Computed values

1. AlVC2 (P6_3mc, #186), neutral missing carbon atom (next to 3 Al and 1 V), 32-atom cell: PBEsol mean outward displacement of first-shell atoms from the defect site 0.195 Å, max. displacement of host atoms 0.760 Å
2. GaAlN2 (P3m1), neutral Ga vacancy, 36-atom cell: PBEsol (remark: doubtful: the moment doesn't fit the electron count, so bands are partly filled on this k-mesh) total magnetization of the cell 2.119 Bohr magnetons, maximum local spin moment 0.397 Bohr magnetons